Q: What does HISS + transition-state theory with a kT/h prefactor give for a Si dangling bond (backed by three Si) near the interface of SiO2 on Si0.75Ge0.25(001) strained to Si (0.8 Å into the Si0.75Ge0.25 from interface 2, total charge +1, reaction: Si-F → bare Si + F in a nearby bond) (remark: one path at one site in one model; the products have a lower arrangement; not checked against measurements)?
A: The common logarithm of the reverse rate per second at 125 °C is -2.8 and the common logarithm of the reverse rate per second at 400 °C is 3.9.